Calculations on an O atom (bonded to 3 In and 1 Zn; 3.25 Å from the defect) at interstitial H (charge -1; as H on metal; nearest metals Zn at 1.7 Å, In at 1.9 Å, Zn at 2.7 Å, Ga at 2.9 Å and Zn at 3.4 Å) in amorphous In-Ga-Zn oxide (In:Ga:Zn = 1:1:2) with LAK on r2SCAN geometries (remark: such values missed their lab check; a learned potential made the glass; usually not the lowest form at this charge; includes a lasting rearrangement of the glass) yield a quadrupole coupling C_Q of ¹⁷O of -1.01 MHz.